First-principles data

Q: What does r2SCAN+rVV10 give for BiF4 in Cmce?
A: The optical transmission window width above the lowest-energy plasmon is 0.13 eV, the width of the energy window where the principal components of Re ε differ in sign is 0.24 eV, the CIELAB chroma C*ab is 25, the L* is 46, the CIE a* is -11 and the b* value is 22.

Q: What does r2SCAN give for MoI2F6 in Fmm2?
A: The optical transmission window width above the lowest-energy plasmon is 0.58 eV, the CIELAB chroma C*ab is 7, the L* is 49, the CIE a* is -7, the b* value is 3 and the minimum plasma energy over polarizations is 0.19 eV.

Task: estimate the r2SCAN result for MoI4F2 in I4/mmm.
Answer: optical transmission window width above the lowest-energy plasmon 0.00 eV, width of the energy window where the principal components of Re ε differ in sign 0.47 eV, CIELAB chroma C*ab 22, L* 56, CIE a* -3 and b* value 22

Q: What does r2SCAN give for Li2MgBi in Fm-3m?
A: The optical transmission window width above the lowest-energy plasmon is 0.00 eV, the width of the energy window where the principal components of Re ε differ in sign is 0.00 eV, the CIELAB chroma C*ab is 10, the L* is 74, the CIE a* is -6 and the b* value is -8.

Q: What does r2SCAN give for MgPo6Te2 in P4/nmm?
A: The optical transmission window width above the lowest-energy plasmon is 0.03 eV, the width of the energy window where the principal components of Re ε differ in sign is 0.61 eV, the CIELAB chroma C*ab is 2, the L* is 98, the CIE a* is 0.00 and the b* value is 2.

Q: What does r2SCAN give for LiBa2AgTe4 in P-4m2?
A: The optical transmission window width above the lowest-energy plasmon is 0.42 eV, the width of the energy window where the principal components of Re ε differ in sign is 1.53 eV, the CIELAB chroma C*ab is 15, the L* is 44, the CIE a* is 7 and the b* value is -14.

Task: estimate the r2SCAN+rVV10 result for CuSe in Pmmn.
Answer: optical transmission window width above the lowest-energy plasmon 0.00 eV, width of the energy window where the principal components of Re ε differ in sign 1.48 eV, CIELAB chroma C*ab 22, L* 70, CIE a* -8 and b* value 20

Task: estimate the r2SCAN+rVV10 result for covellite copper monosulfide in P6_3/mmc.
Answer: optical transmission window width above the lowest-energy plasmon 0.55 eV, width of the energy window where the principal components of Re ε differ in sign 0.97 eV, CIELAB chroma C*ab 18, L* 50, CIE a* -5 and b* value -17

Q: What does r2SCAN+rVV10 give for CaB3C3 in P-62m?
A: The optical transmission window width above the lowest-energy plasmon is 0.28 eV, the width of the energy window where the principal components of Re ε differ in sign is 1.66 eV, the CIELAB chroma C*ab is 23, the L* is 49, the CIE a* is 7 and the b* value is -22.

Task: estimate the r2SCAN result for KB4N4 in P-6m2.
Answer: optical transmission window width above the lowest-energy plasmon 3.54 eV, width of the energy window where the principal components of Re ε differ in sign 0.95 eV, CIELAB chroma C*ab 13, L* 46, CIE a* 2 and b* value 13

Q: What does r2SCAN give for BaPtAs in P6_3/mmc?
A: The optical transmission window width above the lowest-energy plasmon is 0.00 eV, the width of the energy window where the principal components of Re ε differ in sign is 0.50 eV, the CIELAB chroma C*ab is 15, the L* is 74, the CIE a* is 5 and the b* value is 14.

Task: estimate the r2SCAN+rVV10 result for CsCu4S3 in P4/mmm.
Answer: optical transmission window width above the lowest-energy plasmon 0.00 eV, width of the energy window where the principal components of Re ε differ in sign 0.34 eV, CIELAB chroma C*ab 10, L* 53, CIE a* -9 and b* value 5